formula & case & theory & remark & Mo-Cl bond distance [Å] & shortest Mo–Ta_surf bond distance [Å] & length of the longest bond from molybdenum to surface tantalum [Å] & height z (z = 0 at the top heavy atom of the adsorbate-free surface) [Å] \\
\hline
bare θ-TaN(0001), ending in Ta & Mo atom (in ClMo; bonded to Cl, and to 3 Ta of the surface) of reacted MoO2Cl2 (split into ClMo (on Ta), 2 × O (on Ta) and Cl (on Ta)), surface coverage 1.12 nm⁻² & r2SCAN+rVV10 & the surface is metastable, as it has a lower form; other products may be lower & 2.58 & 2.50 & 2.71 & 1.9 \\